First-principles data

PbSnO<sub>2</sub> (Imma, #74), 2D sheet, layer number N = 1; rev-vdW-DF2; mean distance to the nearest neighbour 2.255 Å; height between the outermost atoms 2.553 Å; lattice constant a 5.495 Å; lattice constant b 5.512 Å
ordered PdGe<sub>0.5</sub>Si<sub>0.5</sub>(100) (Pmn2<sub>1</sub>, #31), 5.2 Å thin film; DFT (PBEsol); mean distance to the nearest neighbour 2.408 Å; distance between the film's outermost nuclei 3.317 Å; shortest distance between two atoms 2.368 Å
NaAgClBr(11-20) (R3m, #160), 6.1 Å thin film; DFT (PBEsol); mean distance to the nearest neighbour 2.583 Å; distance between the film's outermost nuclei 4.376 Å; shortest distance between two atoms 2.476 Å
BaFe<sub>2</sub>S<sub>4</sub>(100) (I4/m, #87), 10.9 Å thin film; DFT (LDA) (remark: doubtful); mean distance to the nearest neighbour 2.227 Å; distance between the film's outermost nuclei 10.25 Å; shortest distance between two atoms 2.071 Å
tetrataenite (NiFe), (110) surface, 8.8 Å thin film; DFT (PBEsol); mean distance to the nearest neighbour 2.439 Å; distance between the film's outermost nuclei 6.960 Å; shortest distance between two atoms 2.423 Å
RbBr (Pm-3m), (110) surface, 22.4 Å film; DFT (LDA); mean distance to the nearest neighbour 3.425 Å; distance between the film's outermost nuclei 19.68 Å; shortest distance between two atoms 3.393 Å
WMoC(11-20) (R3m, #160), 7.5 Å thin film; DFT (PBE); mean distance to the nearest neighbour 2.061 Å; distance between the film's outermost nuclei 6.066 Å; shortest distance between two atoms 1.978 Å
titania-II(001), 4.9 Å thin film; DFT (r2SCAN); mean distance to the nearest neighbour 1.809 Å; distance between the film's outermost nuclei 3.971 Å; shortest distance between two atoms 1.803 Å
ordered Ge<sub>0.5</sub>Si<sub>0.5</sub>O<sub>2</sub>(100) (P-42<sub>1</sub>m, #113), 8.7 Å thin film; DFT (PBE); mean distance to the nearest neighbour 1.780 Å; distance between the film's outermost nuclei 8.459 Å; shortest distance between two atoms 1.715 Å
tricobalt tetraselenide (Co<sub>3</sub>Se<sub>4</sub>) (C2/m, #12), (001) surface, 15.8 Å thin film; DFT (PBEsol); mean distance to the nearest neighbour 2.297 Å; distance between the film's outermost nuclei 15.11 Å; shortest distance between two atoms 2.217 Å
β-gallium(II) sulfide, 2D sheet, layer count 2; r2SCAN+D3(BJ); mean distance to the nearest neighbour 2.326 Å; height between the outermost atoms 12.36 Å; mean spacing of the layers 7.781 Å
TiMoTe<sub>4</sub> (C2/m, #12), 2D sheet, layer count 2; rev-vdW-DF2; mean distance to the nearest neighbour 2.746 Å; height between the outermost atoms 10.55 Å; mean spacing of the layers 6.922 Å